Simulation summary

According to rev-vdW-DF2, ordered Hf0.5Zr0.25Ti0.25S0.5Se1.5 (Cm) (+1.5% biaxial strain in the (100) plane, other dimensions held) has a density of electronic states g(E) within roughly 0.4 eV on either side of the Fermi level of 0.179 states/eV per atom, a strain-induced change in total energy of 3.988 meV/atom and a mean in-plane normal stress in the tension-positive convention of 1.931 GPa. According to PBE, ordered TiPdGe0.5Si0.5 (Pmn21) (remark: doubtful: the average over energy may be far from the value at the Fermi level itself, and can even change the other way) has a density of electronic states g(E) within roughly 0.4 eV on either side of the Fermi level of 0.497 states/eV per atom. At the LDA level, ordered W0.25Mo0.75S0.25Te1.75 (Pm) shows a density of electronic states g(E) within roughly 0.4 eV on either side of the Fermi level of 0.347 states/eV per atom. According to WC, ordered Pt2Ge0.5Si0.5 (P-6) has a density of electronic states g(E) within roughly 0.4 eV on either side of the Fermi level of 0.199 states/eV per atom. At the GFN1-xTB (tight binding) level, NbW3S7Se (Pm) (-1% biaxial strain in the (001) plane) (remark: doubtful: the average over energy may be far from the value at the Fermi level itself, and can even change the other way) shows a density of electronic states g(E) within roughly 0.4 eV on either side of the Fermi level of 0.323 states/eV per atom. According to PBE, V5Si3 (P63/mcm) has a density of electronic states g(E) within roughly 0.4 eV on either side of the Fermi level of 0.936 states/eV per atom, a largest local spin magnetic moment μ_spin of 0.000 μB and an electron spin polarization in an energy window around E_F of 2.70 %. According to PBEsol, Pb4FeRuTa2O12 (I4/mmm) (-2% uniaxial strain along [100]) has a density of electronic states g(E) within roughly 0.4 eV on either side of the Fermi level of 0.181 states/eV per atom, an electron spin polarization in an energy window around E_F of -61.34 %, a largest local spin magnetic moment μ_spin of 3.486 μB, a strain-induced change in total energy of 3.132 meV/atom and a uniaxial stress σ (positive in tension) of -4.013 GPa. According to PBEsol, Ti4FeS8 (F-43m) has a density of electronic states g(E) within roughly 0.4 eV on either side of the Fermi level of 0.656 states/eV per atom, an electron spin polarization in an energy window around E_F of -42.86 % and a largest local spin magnetic moment μ_spin of 2.713 μB. At the LAK level, PbSi7C4Ge4 (P3m1) shows a density of electronic states g(E) within roughly 0.4 eV on either side of the Fermi level of 0.212 states/eV per atom. According to r2SCAN+rVV10, TaWMo2Se8 (Pmm2) (+1.12% shear strain between [100] and [001]) (remark: doubtful) has a density of electronic states g(E) within roughly 0.4 eV on either side of the Fermi level of 0.256 states/eV per atom. According to LDA, InBSb2 (R3) has a density of electronic states g(E) within roughly 0.4 eV on either side of the Fermi level of 0.407 states/eV per atom. According to PBEsol, Sr3TiRuO7 (I4mm) (-3% biaxial strain in the (110) plane) has a density of electronic states g(E) within roughly 0.4 eV on either side of the Fermi level of 0.285 states/eV per atom, an electron spin polarization in an energy window around E_F of 2.10 % and a mean in-plane normal stress in the tension-positive convention of -9.864 GPa. At the PBE level, LuFeO3 (P63cm) (-2.4% uniaxial strain along [0001]) (remark: doubtful) shows a density of electronic states g(E) within roughly 0.4 eV on either side of the Fermi level of 0.524 states/eV per atom and an electron spin polarization in an energy window around E_F of -14.07 %. At the r2SCAN level, Hf4Ti3N7 (C2/m) (+2% uniaxial strain along [010]) shows a density of electronic states g(E) within roughly 0.4 eV on either side of the Fermi level of 0.379 states/eV per atom, a strain-induced change in total energy of 5.543 meV/atom and a uniaxial stress σ (positive in tension) of 8.054 GPa. According to PBE, Fe3SSe2 (P3m1) (on the lattice of Cu3SSe2) has a density of electronic states g(E) within roughly 0.4 eV on either side of the Fermi level of 1.072 states/eV per atom, an electron spin polarization in an energy window around E_F of -42.45 % and a largest local spin magnetic moment μ_spin of 3.039 μB. According to PBE+D3(BJ), Cu6STe5 (Pmm2) has a density of electronic states g(E) within roughly 0.4 eV on either side of the Fermi level of 0.484 states/eV per atom.